Computed values

HSE06 on r2SCAN geometries run on low-density non-crystalline InGaZnO₄ (mass density 5.53 g/cm³), O atom (bonded to 1 In and 3 Zn; 2.92 Å from the defect) at an O vacancy (charge +2; the missing O was bonded to 1 In, 1 Ga and 1 Zn; nearest metals Zn at 2.4 Å, In at 2.5 Å, Ga at 2.7 Å, Zn at 3.0 Å and In at 3.2 Å) (remark: such values missed their lab check; a learned potential made the glass) finished: C_Q(¹⁷O) = 2.93 MHz